With DD-r2SCAN, we obtain for C on O's site next to Sn on Hf's site in monoclinic HfO2 (P21/c) (on the O site with 4 Hf neighbours at a mean 2.20 Å, net spin 2 μB at charge 0 and 1 μB at charge -1, in a metastable form at charge 0) (remark: one charge is never the lowest (negative U); the host also self-traps holes; such values missed their lab check) an emission bandwidth at 0 K for hole capture by a center of charge -1 of 0.50 eV.

With DD-r2SCAN, we obtain for S on O's site in beta-Ga2O3 (C2/m) (on the O site with 3 Ga neighbours at a mean 1.91 Å, net spin 1 μB at charge +3 and 0 μB at charge +2) (remark: one charge is never the lowest (negative U); such values missed their lab check) a PL band width W(0 K) for electron capture by the +3 state of 0.55 eV.

With DFT-r2SCAN, we obtain for the Zn–vacancy complex (Zn$_\text{Al}$–V$_\text{N}$) in wurtzite AlN (net spin moment: 0 μB for charge 0, 1 μB for charge -1) (remark: such values missed their lab check) an emission bandwidth at 0 K for hole capture by a center of charge -1 of 0.52 eV.